First-principles data

Within DD-PBE0 on HSE06 geometries, a pair made of Ca on the Zr site and Ta on the Zr site (Ca_Zr–Ta_Zr) in monoclinic O₂Zr (P2₁/c) (charge -2, spin 1/2, about C1 symmetry, nucleus: Ca with 7 O at 2.22 to 2.43 Å, part of the defect, 3.31 Å from the atom with the most spin) (remark: the isotropic part lacks core polarization) is found to have an isotropic hyperfine coupling constant a_iso of ⁴³Ca of -0.35 MHz and an anisotropic ⁴³Ca hyperfine constant b (A∥ = a + 2b) of -0.13 MHz.